DFT results

ordered Mg₀.₅Zn₀.₅MoN₂ in P3̄m1, trigonal by DFT (r2SCAN) => dNN(Mo–N) 2.11 Å, dNN(Mg–N) 2.18 Å, dNN(Zn–N) 2.19 Å
Fe₂Pd₃ in I4/mmm, tetragonal by DFT (r2SCAN) => dNN(Fe–Pd) 2.64 Å
Ca₂Fe₂O₇ in Imma, orthorhombic by r²SCAN+U => dNN(Fe–O) 1.81 Å, dNN(Ca–O) 2.19 Å
TiCu4 in I4/m by DFT (r2SCAN) => dNN(Cu–Cu) 2.56 Å, dNN(Ti–Cu) 2.59 Å
AlGa₂Nb₅ in I4/mcm, tetragonal by DFT (r2SCAN) => dNN(Ga–Ga) 2.56 Å, dNN(Nb–Ga) 2.65 Å, dNN(Nb–Al) 2.78 Å
LiBaLuSe3 in Cmcm by r²SCAN+rVV10 => dNN(Li–Se) 2.48 Å, dNN(Lu–Se) 2.78 Å, dNN(Ba–Se) 3.25 Å
ordered SnI₁.₅Br₀.₅ in P3̄m1, trigonal by r²SCAN+rVV10 => dNN(Sn–Br) 3.01 Å, dNN(Sn–I) 3.18 Å
Au₂Sr₃Zn₄ in C2/m, monoclinic by DFT (r2SCAN) => dNN(Zn–Zn) 2.57 Å, dNN(Au–Zn) 2.62 Å, dNN(Sr–Au) 3.33 Å
CuFeSb in R3m, rhombohedral by DFT (r2SCAN) => dNN(Fe–Fe) 2.48 Å, dNN(Fe–Cu) 2.55 Å, dNN(Cu–Cu) 2.56 Å, dNN(Cu–Sb) 2.64 Å, dNN(Fe–Sb) 2.64 Å
F₁₂K₂RhZn₃ in C2/m, monoclinic by DFT (r2SCAN) => dNN(Rh–F) 1.91 Å, dNN(Zn–F) 1.95 Å, dNN(K–F) 2.69 Å
KSrMnCl5 in C2/c by r²SCAN+U+rVV10 => dNN(Mn–Cl) 2.37 Å, dNN(Sr–Cl) 2.78 Å, dNN(K–Cl) 3.03 Å
CuRh₄Zn₅ in P4/mmm, tetragonal by DFT (r2SCAN) => dNN(Cu–Zn) 2.55 Å, dNN(Rh–Zn) 2.55 Å
Ag₄Zn in R3̄m, rhombohedral by DFT (r2SCAN) => dNN(Ag–Zn) 2.75 Å, dNN(Ag–Ag) 2.89 Å
AsIrSb in P2₁/c, monoclinic by DFT (r2SCAN) => dNN(Ir–As) 2.53 Å, dNN(Ir–Sb) 2.59 Å
PtY₂Zn in Amm2, orthorhombic by DFT (r2SCAN) => dNN(Pt–Zn) 2.73 Å, dNN(Y–Pt) 2.97 Å, dNN(Y–Zn) 2.99 Å
CaCu₈In₃ in R3m, rhombohedral by DFT (r2SCAN) => dNN(Cu–Cu) 2.50 Å, dNN(Cu–In) 2.91 Å, dNN(Ca–Cu) 2.95 Å
Br₆InPu₂ in P3̄1m, trigonal by r²SCAN+rVV10 => dNN(Pu–Br) 2.94 Å, dNN(In–Br) 3.25 Å
Br₆CePt in C2/m, monoclinic by r²SCAN+rVV10 => dNN(Pt–Br) 2.46 Å, dNN(Ce–Br) 2.69 Å
AlCl₆HgNa in C2, monoclinic by r²SCAN+rVV10 => dNN(Al–Cl) 2.14 Å, dNN(Hg–Cl) 2.29 Å, dNN(Na–Cl) 2.70 Å
Au₆BaZn in R3̄m, rhombohedral by DFT (r2SCAN) => dNN(Au–Zn) 2.54 Å, dNN(Ba–Au) 3.39 Å
AcCoC2 in Amm2 by DFT (r2SCAN) => dNN(C–C) 1.37 Å, dNN(Co–C) 2.00 Å, dNN(Ac–C) 2.86 Å
LaCu2Sb2O4Se2 in I4/mmm by r²SCAN+rVV10 => dNN(Sb–O) 2.17 Å, dNN(Cu–Se) 2.44 Å, dNN(La–O) 2.47 Å
CuPdZn₂ in Pmmn, orthorhombic by DFT (r2SCAN) => dNN(Cu–Zn) 2.61 Å, dNN(Pd–Zn) 2.62 Å
Mg3HfZr2N6 in C2/m by DFT (r2SCAN) => dNN(Hf–N) 2.20 Å, dNN(Zr–N) 2.22 Å, dNN(Mg–N) 2.27 Å
B₂CeO₆Sc in R3̄, rhombohedral by r²SCAN+U => dNN(B–O) 1.38 Å, dNN(Sc–O) 2.11 Å, dNN(Ce–O) 2.44 Å
Hf₃Si in I4/mmm, tetragonal by DFT (r2SCAN) => dNN(Hf–Hf) 2.92 Å, dNN(Hf–Si) 2.92 Å
NaPa2WO8 in Cmmm by DFT (r2SCAN) => dNN(W–O) 1.94 Å, dNN(Pa–O) 2.15 Å, dNN(Na–O) 2.18 Å
Br₃PRb in P1̄, triclinic by r²SCAN+rVV10 => dNN(P–Br) 2.24 Å, dNN(Rb–Br) 3.34 Å
ordered Cs₁.₅Na₀.₅HgF₄ in P3̄m1, trigonal by DFT (r2SCAN) => dNN(Hg–F) 2.08 Å, dNN(Na–F) 2.30 Å, dNN(Cs–F) 2.82 Å
Cl₅KTl₄ in Immm, orthorhombic by r²SCAN+rVV10 => dNN(K–Cl) 3.09 Å, dNN(Tl–Cl) 3.17 Å
Rb2CuBr2Cl4 in I4/mmm by r²SCAN+rVV10 => dNN(Cu–Cl) 2.26 Å, dNN(Br–Br) 2.36 Å, dNN(Rb–Cl) 3.47 Å
C₆Hf₅Sc in C2/m, monoclinic by DFT (r2SCAN) => dNN(Hf–C) 2.30 Å, dNN(Sc–C) 2.34 Å